bixbyite In₂O₃ in Ia3̄, No. 206, interstitial F adjacent to interstitial F, charge -1, spin 1/2, about C1 symmetry, nucleus: In with 6 O at 2.11 to 2.24 Å, 4.64 Å from the atom with the most spin / HSE (remark: the isotropic part lacks core polarization) / principal ¹¹⁵In hyperfine value (smallest in size): -13.6 MHz / principal ¹¹⁵In hyperfine value (middle in size): -16.8 MHz / principal ¹¹⁵In hyperfine value (largest in size): -17.0 MHz
ZnGaInO₄ in P2/m, No. 10, interstitial N, Ga and Zn ordered in rows, charge +1, spin 1, about Cs symmetry, nucleus: In with 6 O at 2.10 to 2.31 Å, 2.95 Å from the atom with the most spin / HSE (remark: this charge is never the stable one; the isotropic part lacks core polarization) / principal ¹¹⁵In hyperfine value (smallest in size): 17.1 MHz / principal ¹¹⁵In hyperfine value (middle in size): 17.5 MHz / principal ¹¹⁵In hyperfine value (largest in size): 28.1 MHz